Formula & Case & Theory & Remark & Result \\
\hline
B in place of Si at the interface of C49-TiSi2(021) on Si(110) & 0.6×10¹⁴ per cm² & r²SCAN & an idealized interface; this method failed its lab check & Δφ_Bn, doped minus clean interface 0.15 eV \\
Fm-3m calcium fluoride (111) on a phosphorene substrate & - & r2SCAN+rVV10 & an idealized interface; this method failed its lab check & ion-clamped inverse interfacial capacitance C_i⁻¹ 7.2 m²/F; clamped-ion equivalent oxide thickness change ΔEOT 2.5 Å \\
C in place of Si at the interface of TiSi(111) on Si(001) & 1.12×10¹⁴ per cm² & HSE06 & another sort of site lies lower; an idealized interface; the same calculation in r2SCAN failed its lab check & relative energy when substituting for Si in the bulk-like region of Si (main interface site = 0) 1.04 eV; energy at the substitutional site in the third Si atomic layer relative to the main interface site 0.20 eV; energy at the substitutional site in the second Si atomic layer relative to the main interface site 0.02 eV; relative energy E_rel at the silicon site in the 1st atomic plane of TiSi (main interface site taken as zero) 0.00 eV; dopant energy on the Si sublattice deep inside TiSi, relative to the primary interface site 1.62 eV \\
Fd-3m bismuth ruthenate (111) on a Fd-3m germanium(111) substrate & - & r2SCAN+rVV10 & this method failed a lab check: work of separation & separation work 2.00 J/m2 \\
P2_13 iron monosilicide (100) on a Pm-3m Mg3NF3(100) substrate & - & r2SCAN+rVV10 & - & separation work 2.19 J/m2; shortest interfacial contact distance 1.99 Å; interface dipole potential 1.74 eV \\
amorphous alumina/largely disordered IrMg interface, with 7 interfacial O atoms per nm² & - & r²SCAN & a learned potential made the glass; this method failed its lab check & WF_eff 4.352 eV \\
Tl(0001) on BAs(110) (zinc blende structure) & - & r2SCAN+rVV10 with HSE06 band edges & - & n-type Schottky barrier 1.46 eV \\
Zn0.3125Mg0.6875Se/Zn0.4375Cd0.5625Se heterojunction grown on InP(001) & - & HSE06 with spin–orbit coupling & - & band offset CBM(second layer) − CBM(first layer) -0.760 eV; band offset VBM(first layer) − VBM(second layer) -0.551 eV; computed bandgap of the first layer 2.995 eV; computed bandgap of the second layer 1.684 eV \\